| formula | space group | method | result |
|---|---|---|---|
| NbCu | #63 | r²SCAN | colour CIELAB (L*) 81; colour CIELAB (a*) 3; colour CIELAB (b*) 2; colour CIELAB (C*) 3 |
| ZrWB2 | Amm2 | r²SCAN | unscreened plasma energy of free electrons 3.33 eV; least unscreened plasma energy over polarisations 2.90 eV; lowest plasmon 22.04 eV; sunlight absorbed by an opaque piece 44 %; daylight through a 10 nm film 23 %; width of hyperbolic range 0.00 eV |
| Zr2Ir4Zn3 | #12 | r²SCAN | field gradient Vzz (Zr) 6.99 ×10²¹ V/m²; field gradient's asymmetry (Zr) 0.29; quadrupole coupling size (Zr) 29.7 MHz; highest NQR line (Zr) 8.78 MHz |
| V12IrGe3 | #47 | r²SCAN | states at Fermi level with spin-orbit coupling 1.05 per eV per atom |
| Rb2NaGaCl6 | #164 | r²SCAN+rVV10 | energy of formation -1.94 eV/atom |
| K3Cd2PdF9 | #164 | r²SCAN | distance to the next valence band of its spin 0.13 eV |
| TiVMoMn | #216 | r²SCAN | electrons per atom (filled shells, Ti 3d) 2.9; band centre from the Fermi level (filled shells, Ti 3d) -1.72 eV; electrons per atom (filled shells, V 3d) 3.9; band centre from the Fermi level (filled shells, V 3d) -1.70 eV; electrons per atom (filled shells, Mo 4d) 5.6; band centre from the Fermi level (filled shells, Mo 4d) -1.92 eV |
| Ag2CrF6 | P42/mnm | r²SCAN | Curie temperature 145 K; mean field temperature 174 K; Curie Weiss temperature 174 K; magnon bandwidth 59 meV |
| Ca2Pd4GeSi | #164 | r²SCAN | mean Bader basin volume (Ca) 13.9 Å³; mean Bader basin volume (Pd) 22.1 Å³; mean Bader basin volume (Ge) 19.6 Å³; mean Bader basin volume (Si) 18.7 Å³ |
| Ag2PbCl4 | #12 | r²SCAN shifted to the HSE06 gap+SOC | refractive index at 589 nm (perpendicular to the bc plane) 2.03; refractive index at 589 nm (along b) 2.11; refractive index at 589 nm (along c) 2.13 |
| MoTeSe | P-6m2 | HSE06 | calculated least direct gap 0.79 eV; calculated band gap with spin-orbit coupling 0.60 eV; calculated least direct gap with spin-orbit coupling 0.60 eV |
| Y3Se2 | #164 | r²SCAN+rVV10 | magnetisation 0.079 T; spin polarisation at Fermi level 2 % |
| Li4PtGeO6 | #5 | r²SCAN | energy above hull 0.0 meV/atom; cohesive energy 4.57 eV/atom; density 6.14 g/cm³; formation energy with spin-orbit coupling -1.833 eV/atom |
| Pd4Cu3Sn | #123 | r²SCAN | field gradient Vzz (Pd) 3.17 ×10²¹ V/m²; field gradient's asymmetry (Pd) 0.62; quadrupole coupling size (Pd) 50.6 MHz; highest NQR line (Pd) 14.3 MHz; field gradient Vzz (Sn) 2.37 ×10²¹ V/m²; field gradient's asymmetry (Sn) 0.00 |
| ordered Ta2.5Nb0.5Sn | #115 | r²SCAN | volume 18.6 Å³/atom |
| La2NbRh4As3 | #115 | r²SCAN | reflectance (450 nm) 49 %; reflectance (550 nm) 48 %; reflectance (633 nm) 48 %; reflectance (650 nm) 48 % |